Calculations on Hg2 Mg6 S7 Se1 (space group #156) with MACE-MPA-0 (machine-learned potential) yield a bulk modulus of 51 GPa. Calculations on Cr1 Cu2 Ni5 (space group #139) with PBEsol yield a bulk modulus of 217 GPa. With EAM (force field), we obtain for Co9 Mo1 Ta2 (space group #160) a bulk modulus of 195 GPa. Calculations on Nb4Ru2NiAl9 (space group P4mm) with PET-OMat-S (machine-learned potential) yield a bulk modulus of 144 GPa. Calculations on Co8 Mo1 Ta2 W1 (space group #156) with r2SCAN yield a bulk modulus of 212 GPa. With PBEsol, we obtain for C3 N2 Sc6 (space group #166) a bulk modulus of 125 GPa. Calculations on Mo4 Nb1 Ru1 (space group #65) with r2SCAN yield a bulk modulus of 259 GPa. Calculations on YCuNiGe2 (space group I-4m2) with MACE-MPA-0 (machine-learned potential) yield a bulk modulus of 108 GPa. With r2SCAN+D3(BJ), we obtain for Br1 Ca2 Fe1 O3 (space group #129) (remark: not the ground state) a bulk modulus of 55 GPa. With r2SCAN+D3(BJ), we obtain for AlSe2 (space group P-1) (on the lattice of AlS2) a bulk modulus of 50 GPa. Calculations on Al4 Pt2 W1 (space group #166) with PBEsol yield a bulk modulus of 171 GPa. Calculations on Ag2 Yb1 (space group #227) with PBEsol yield a bulk modulus of 69 GPa. Calculations on Ba3 Ge2 Zn2 (space group #71) with PBEsol yield a bulk modulus of 34 GPa. Calculations on Bi2 Hf6 Zn1 (space group #189) with HSE06 yield a bulk modulus of 115 GPa. Calculations on Hg3 Ni1 Ti8 (space group #123) with PET-OMat-S (machine-learned potential) yield a bulk modulus of 107 GPa. Calculations on CoAg2Cu (space group P4/mmm) with SevenNet-0 (machine-learned potential) yield a bulk modulus of 99 GPa. With PBEsol, we obtain for Cd1 Cs1 Fe1 H6 Rb1 (space group #156) a bulk modulus of 23 GPa. With PET-MAD-S 1.6 (machine-learned potential), we obtain for Mg4 Se1 Te4 Zn1 (space group #8) a bulk modulus of 40 GPa. Calculations on Ag5 Mg1 (space group #12) with r2SCAN yield a bulk modulus of 93 GPa. Calculations on Hg4 Mg1 S4 Se1 (space group #44) with PET-MAD-S 1.6 (machine-learned potential) yield a bulk modulus of 53 GPa. Calculations on Cu3 W1 (space group #71) with PBEsol yield a bulk modulus of 217 GPa. Calculations on As2 Cr1 Cs1 S7 (space group #5) with SevenNet-l3i5 (machine-learned potential) (remark: not the ground state) yield a bulk modulus of 11 GPa. Calculations on In7 N2 P2 Sb3 (space group #160) with PET-OMat-S (machine-learned potential) yield a bulk modulus of 47 GPa. With MACE-MPA-0 (machine-learned potential), we obtain for Hg2 Se1 Te3 Zn2 (space group #156) a bulk modulus of 41 GPa.